Calculated properties

* 2H-SiC [P6₃mc, hexagonal], [112̄0], [11̄00] shear strain component = +4.5%: HSE06 computed smallest direct gap 4.880 eV; vs experiment: unstrained SiC (cubic, F-43m): smallest direct gap = 6.0 eV (300 K)